Simulation summary

* L21 MnCo2Al, +0.75% (001) biaxial strain: DFT-PBEsol volume 11.2 Å³/atom
* ScInSe2 (space group P-3m1, trigonal): DFT-PBEsol formation energy -1.15 eV/atom